cubic aluminum (space group Fm-3m), interstitial sulfur atom, under 1 bar of S2, if no compound forms; PBEsol on rescaled r2SCAN geometries (remark: not checked against measurements); log₁₀ solubility of S (S/host atomic ratio) at 100 °C: -16.2; log₁₀ solubility of S (S/host atomic ratio) at 400 °C: -11.1; log₁₀ solubility of S (S/host atomic ratio) at 800 °C: -8.6
tetragonal iridium oxide (space group P42/mnm), interstitial sulfur atom, S takes a site of O and pushes that atom out, under 1 bar of S2, if no compound forms; RPBE on rescaled r2SCAN geometries (remark: not checked against measurements); log₁₀ solubility of S (S/host atomic ratio) at 100 °C: -58.4; log₁₀ solubility of S (S/host atomic ratio) at 400 °C: -34.8; log₁₀ solubility of S (S/host atomic ratio) at 800 °C: -23.8
orthorhombic rhodium silicide (space group Pnma), interstitial sulfur atom, under 1 bar of S2, if no compound forms; r²SCAN (remark: not checked against measurements); log₁₀ solubility of S (S/host atomic ratio) at 100 °C: -47.0; log₁₀ solubility of S (S/host atomic ratio) at 400 °C: -28.6; log₁₀ solubility of S (S/host atomic ratio) at 800 °C: -20.0
WC (space group P-6m2), interstitial S, S takes a site of C and pushes that atom out, under 1 bar of S2, if no compound forms; r2SCAN+rVV10 on rescaled r2SCAN geometries (remark: not checked against measurements); log₁₀ solubility of S (S/host atomic ratio) at 100 °C: -75.5; log₁₀ solubility of S (S/host atomic ratio) at 400 °C: -44.0; log₁₀ solubility of S (S/host atomic ratio) at 800 °C: -29.3
cubic tungsten mononitride (space group Pm-3m), interstitial sulfur atom, S takes a site of N and pushes that atom out, under 1 bar of S2, if no compound forms; PBEsol on rescaled r2SCAN geometries (remark: not checked against measurements; the lowest interstitial has a host atom off its site, which may take a high barrier to reach; in the undisturbed crystal it would dissolve less, bind to vacancies more strongly and perhaps move faster); log₁₀ solubility of S (S/host atomic ratio) at 100 °C: -32.6; log₁₀ solubility of S (S/host atomic ratio) at 400 °C: -20.2; log₁₀ solubility of S (S/host atomic ratio) at 800 °C: -14.4
hexagonal tantalum disilicide (space group P6222), interstitial sulfur atom, S takes a site of Si and pushes that atom out, under 1 bar of S2, if no compound forms; r2SCAN+rVV10 on rescaled r2SCAN geometries (remark: not checked against measurements); log₁₀ solubility of S (S/host atomic ratio) at 100 °C: -65.5; log₁₀ solubility of S (S/host atomic ratio) at 400 °C: -38.4; log₁₀ solubility of S (S/host atomic ratio) at 800 °C: -25.8